| compound | system | method | remark | result |
|---|---|---|---|---|
| gaseous LaCl3(NMe3) | name: trichloro(trimethylamine)lanthanum | ωB97M-V without VV10//ωB97X-D3(BJ) | - | permanent dipole moment 4.54 D |
| gaseous RhH(CH3O)(hfac)(CO)2 | hfac: hexafluoroacetylacetonate | ωB97X-D3(BJ) | a species has a lower, rearranged form | total dipole moment 3.84 D |
| gaseous ScCp2(SiH3) | name: bis(cyclopentadienyl)(silyl)scandium | ωB97M-V without VV10//ωB97X-D3(BJ) | - | permanent dipole moment 4.41 D |
| gaseous MoO(NH2)4 | - | ωB97X-D3(BJ) | - | total dipole moment 1.86 D |
| gaseous Mo(NH2NH)CpCl2 | - | ωB97X-D3(BJ) | - | total dipole moment 4.97 D |
| gaseous Ga(CNtBu)(tBu)3 | from the crystal with space group P21/c, 8 formula units per primitive cell | rev-vdW-DF2 | - | permanent dipole moment 7.61 D; mean distance between bonded gallium and carbon atoms 2.070 Å |
| gaseous GeClF3 | - | ωB97X-D3(BJ) | - | total dipole moment 1.20 D |
| gaseous B(NH2)(NHtBu)2 | name: aminobis(tert-butylamino)borane | ωB97M-V without VV10//ωB97X-D3(BJ) | - | permanent dipole moment 0.20 D |
| gaseous Ni(C9H21Si2)2 (C9H21Si2 has SMILES C[Si](C)(C)C=C[CH-][Si](C)(C)C) | of the crystal in space group P21/c, Z = 4 (primitive cell), ordered model of a disordered structure | rev-vdW-DF2 | - | permanent dipole moment 0.34 D; mean distance between bonded nickel and carbon atoms 2.013 Å |
| gaseous MoO(CH2CHCHCH2)2 | - | ωB97X-D3(BJ) | - | total dipole moment 2.33 D |
| gaseous Si(N(CH3)2)3(SCH3) | - | ωB97X-D3(BJ) | - | total dipole moment 1.79 D |
| gaseous WO2(CH3CH2O)Cl | - | ωB97X-D3(BJ) | - | total dipole moment 4.38 D |